Simulation summary

clean (100)-oriented TiN surface, Cl atom (in Cl3Si; bonded to Si, and to Ti of the surface; one of 4 alike) of the adsorbed product of the step Si2Cl6 → SiCl3* + SiCl3* (SiCl3 = trichlorosilyl), coverage 0.86 per nm²
functional: RPBE ΔSCF on r2SCAN+rVV10 geometries
remark: not checked against measurements; the product may have lower forms
ΔBE(Cl 2p3/2) vs. Cl bonded to Si in Si2Cl6(g) (adsorbate-free surface work function Φ added): -3.90 eV

CoSi2(111) (bare, Si-Co-Si termination), Cl atom (bonded to Si and Co of the surface) of reacted MoOCl4 (split into Cl2MoO (on Co and Si), Cl (on Si) and Cl (on Co and Si)), coverage 0.91 per nm²
functional: PBEsol ΔSCF on r2SCAN+rVV10 geometries
remark: not checked against measurements; other products may be lower
ΔBE(Cl 2p3/2) vs. Cl bonded to Mo in MoOCl4(g) (adsorbate-free surface work function Φ added): -1.70 eV

bare Si(111), with adatoms and rest atoms (2×2), Cl atom (in BCl2; bonded to B; one of 2 alike) of reacted BCl3 (split into BCl2 (on Si) and Cl (on Si)), coverage 0.65 per nm²
functional: PBEsol ΔSCF on r2SCAN+rVV10 geometries
remark: not checked against measurements; the real surface's full reconstruction is left out; other products may be lower; less sure, as electrons probably drifted into a level that the hole pulls down
Cl 2p3/2 binding energy minus that of Cl bonded to B in gaseous BCl3: -2.28 eV

bare monoclinic ZrO2(-111), Cl atom (bonded to Si, and to Zr of the surface; one of 3 alike) of intact adsorbed Si2Cl6, coverage 0.75 per nm²
functional: HSE06 ΔSCF on r2SCAN+rVV10 geometries
remark: not checked against measurements; at best metastable, as a reacted form is lower
Cl 2p3/2 binding energy minus that of Cl bonded to Si in gaseous Si2Cl6: -1.80 eV